In2Ga4AlP7 (Imm2), -2% uniaxial strain along [100] / HSE06 hybrid DFT / calculated smallest direct gap: 2.049 eV
F6FeFr (R-3, rhombohedral), lattice fixed to that of FrOsF6 / HISS (remark: without LO-TO splitting) / highest zone-center phonon frequency: 700 cm⁻¹